Computed values

When the gas-phase dissociative ionization e⁻ + W(CO)4(NMe3) → W(CO)4⁺ + NMe3 + 2 e⁻ is calculated with PBE0-D3(BJ)//ωB97X-D3(BJ) (remark: not checked against measurements), the thermodynamic threshold energy at 0 K is 9.96 eV.
We ran r²SCAN-D4//ωB97X-D3(BJ) on the gas-phase ion-pair formation e⁻ + As(iPr)3 → As(iPr)2⁻ + iPr⁺ + e⁻ (remark: not checked against measurements) and found that its thermodynamic threshold energy at 0 K is 8.68 eV.
We ran B2GP-PLYP-D3(BJ)//ωB97X-D3(BJ) on BCl2(CF3COCHCOCF3) + e⁻ → BCl2 + [CF3COCHCOCF3]⁺ (rearranged) + 2 e⁻, gas phase (hfac: hexafluoroacetylacetonato) (remark: not checked against measurements) and found that its thermodynamic threshold energy at 0 K is 15.54 eV.
When the gas-phase dissociative electron attachment e⁻ + PH2(hmds) → PH2⁻ + hmds (hmds: bis(trimethylsilyl)amido) is calculated with ωB97M-V//ωB97X-D3(BJ) (remark: not checked against measurements), the thermodynamic threshold energy at 0 K is 2.21 eV.
When the gas-phase dissociative ionization e⁻ + Si(OMe)3(Me-amd) → Si(OMe)2(Me-amd)⁺ + OCH3 + 2 e⁻ (Me-amd: N,N'-dimethylacetamidinato) is calculated with ωB97M-V//ωB97X-D3(BJ) (remark: not checked against measurements), the thermodynamic threshold energy at 0 K is 8.96 eV.
We ran B2GP-PLYP-D3(BJ)//ωB97X-D3(BJ) on the gas-phase ion-pair formation e⁻ + SnCl2(NMe2) → SnCl2⁻ + NMe2⁺ (rearranged) + e⁻ (remark: not checked against measurements) and found that its thermodynamic threshold energy at 0 K is 5.23 eV.
When the gas-phase dissociative ionization e⁻ + Co(CO)2(NO)(thf) → Co(CO)(NO)(thf)⁺ + CO + 2 e⁻ (thf: tetrahydrofuran) is calculated with r²SCAN-D4//ωB97X-D3(BJ) (remark: not checked against measurements), the thermodynamic threshold energy at 0 K is 8.32 eV.
We ran r²SCAN-D4//ωB97X-D3(BJ) on the gas-phase dissociative electron attachment e⁻ + AsMe2(NEt2) → AsMe2⁻ + NEt2 (remark: not checked against measurements) and found that its thermodynamic threshold energy at 0 K is 1.52 eV.
When the gas-phase ion-pair formation e⁻ + FeCp(OH) → Fe(OH)⁺ + Cp⁻ + e⁻ is calculated with CCSD(T)//ωB97X-D3(BJ) (remark: not checked against measurements), the thermodynamic threshold energy at 0 K is 9.66 eV.
When the gas-phase ion-pair formation e⁻ + GeMe3(NiPr2) → GeMe3⁻ + NiPr2⁺ (rearranged) + e⁻ is calculated with B2GP-PLYP-D3(BJ)//ωB97X-D3(BJ) (remark: not checked against measurements), the thermodynamic threshold energy at 0 K is 6.60 eV.
When the gas-phase ion-pair formation e⁻ + SeMe(OSiMe3) → Se(OSiMe3)⁻ + CH3⁺ + e⁻ is calculated with CCSD(T)//ωB97X-D3(BJ) (remark: not checked against measurements), the thermodynamic threshold energy at 0 K is 10.29 eV.
We ran PBE0-D3(BJ)//ωB97X-D3(BJ) on the gas-phase dissociative electron attachment e⁻ + CrCp(CO)(NO) → Cr(CO)(NO) + Cp⁻ (remark: not checked against measurements) and found that its thermodynamic threshold energy at 0 K is 1.87 eV.
We ran r²SCAN-D4//ωB97X-D3(BJ) on the gas-phase ion-pair formation e⁻ + Se(NMe2) → Se⁻ + NMe2⁺ (rearranged) + e⁻ (remark: not checked against measurements) and found that its thermodynamic threshold energy at 0 K is 6.40 eV.
We ran CCSD(T)//ωB97X-D3(BJ) on the gas-phase dissociative ionization e⁻ + InF3(OMe2) → InF2(OMe2) + F⁺ + 2 e⁻ (remark: not checked against measurements) and found that its thermodynamic threshold energy at 0 K is 22.14 eV.
When the gas-phase dissociative ionization e⁻ + Cu(acac)(thf) → Cu(thf) + acac⁺ (rearranged) + 2 e⁻ (acac: acetylacetonato, thf: tetrahydrofuran) is calculated with B2GP-PLYP-D3(BJ)//ωB97X-D3(BJ) (remark: not checked against measurements), the thermodynamic threshold energy at 0 K is 12.48 eV.
When the gas-phase dissociative ionization e⁻ + Mg(EtCp)F → Mg(EtCp)⁺ + F + 2 e⁻ is calculated with PBE0-D3(BJ)//ωB97X-D3(BJ) (remark: not checked against measurements), the thermodynamic threshold energy at 0 K is 12.31 eV.
When the gas-phase dissociative electron attachment e⁻ + Ti(NHtBu)(OMe)3 → Ti(NHtBu)(OMe)2⁻ + OCH3 is calculated with r²SCAN-D4//ωB97X-D3(BJ) (remark: not checked against measurements; a ground state's spin is unsure), the thermodynamic threshold energy at 0 K is 4.17 eV.
When the gas-phase dissociative electron attachment e⁻ + Se(NH2)(NEt2) → Se(NH2)⁻ + NEt2 is calculated with ωB97M-V//ωB97X-D3(BJ) (remark: not checked against measurements), the thermodynamic threshold energy at 0 K is 0.57 eV.
We ran PBE0-D3(BJ)//ωB97X-D3(BJ) on the gas-phase dissociative ionization e⁻ + Co(CO)(NO)(thf) → Co(NO)(thf) + CO⁺ + 2 e⁻ (thf: tetrahydrofuran) (remark: not checked against measurements) and found that its thermodynamic threshold energy at 0 K is 15.54 eV.
When the gas-phase dissociative electron attachment e⁻ + MoO2(NH2)(iPr-amd) → MoO2(NH2)⁻ + iPr-amd (iPr-amd: N,N'-diisopropylacetamidinato) is calculated with ωB97M-V//ωB97X-D3(BJ) (remark: not checked against measurements), the thermodynamic threshold energy at 0 K is 2.02 eV.
When the gas-phase dissociative ionization e⁻ + WO2(NEt2)2 → WO2(NEt2)⁺ (rearranged) + NEt2 + 2 e⁻ is calculated with ωB97M-V//ωB97X-D3(BJ) (remark: not checked against measurements), the thermodynamic threshold energy at 0 K is 11.85 eV.
We ran CCSD(T)//ωB97X-D3(BJ) on the gas-phase dissociative ionization e⁻ + Mn(MeCp)(CO) → Mn(MeCp)⁺ + CO + 2 e⁻ (remark: not checked against measurements; spin-contaminated) and found that its thermodynamic threshold energy at 0 K is 7.19 eV.
We ran ωB97M-V//ωB97X-D3(BJ) on the gas-phase ion-pair formation e⁻ + SiI(NMe2) → SiI⁻ + NMe2⁺ (rearranged) + e⁻ (remark: not checked against measurements) and found that its thermodynamic threshold energy at 0 K is 8.30 eV.
When the gas-phase dissociative ionization e⁻ + FeCpH(CO) → FeCpH⁺ (rearranged) + CO + 2 e⁻ is calculated with CCSD(T)//ωB97X-D3(BJ) (remark: not checked against measurements; some of this molecule's thresholds have a large triples correction), the thermodynamic threshold energy at 0 K is 8.95 eV.